First-principles data

orthorhombic (Pca2_1) Hf₀.₅Zr₀.₅O₂(001) ferroelectric capacitor with Mo(110) electrodes at zero bias, 8 cation planes thick, ordered alloy, bcc Mo strained to fit the film, single domain, polarization counted from cubic fluorite, with Ge in place of all the outermost cations at its top interface, polarized toward the top interface by r²SCAN+rVV10 (remark: not checked against measurements; an interface reacted) => polarization along the film normal for the mid-film structure at zero electric field, with respect to cubic fluorite 49.7 μC/cm2, electric displacement D at the film center 48.4 μC/cm2, relative change in out-of-plane lattice spacing from bulk to film center at the same in-plane lattice 0.2 %